DFT results

## PdSeS(001) surface [P2_1/c, No. 14], 11.6 Å film
DFT-PBEsol results
work function: 4.8 eV

## CuAsS, slab model of the (001) surface, about 11 Å thick, with Bi for the outermost As
DFT-HSE06 results
remark: doubtful: this k-mesh is coarse for a metal
work function: 4.4 eV

## Pt2Ni3(001) surface [C2/m, No. 12], 8.4 Å film
vdW-DF-cx results
work function: 4.5 eV

## FeCo6 [R-3m], (11-20) surface, 4.9 Å film
DFT-PBEsol results
work function: 4.5 eV

## CoPt(11-20) surface [R-3m, No. 166], 5.3 Å film
DFT-r2SCAN results
work function: 4.9 eV

## manganese(II) selenide(001) surface [Fm-3m, No. 225], 12.8 Å film
DFT (LDA) results
work function: 4.3 eV

## iridium(110) surface, 4.1 Å film
DFT-PBE results
work function: 4.8 eV
experimental value: work function = 5.42 eV (fcc, single crystal, (110) face, field emission retarding potential)

## FeB-type TiSi [Pnma], (010) surface, 5.4 Å film
DFT-r2SCAN results
work function: 4.1 eV

## Hf3As2S3 [P-62m], (10-10) surface, 12.4 Å film
PW91 results
work function: 4.3 eV

## CoNiGe2(010) surface [Pmc2_1, No. 26], 11.9 Å film
DFT (LDA) results
work function: 4.5 eV

## HfWC, slab model of the (11-20) surface, about 8 Å thick, with Zr for the outermost Hf
DFT (LDA) results
work function: 3.6 eV

## ZrTiSnSe6, neutral Se vacancy (next to 2 Sn and 1 Ti) in a sheet, 27-atom cell
DFT (LDA) results
work function: 5.5 eV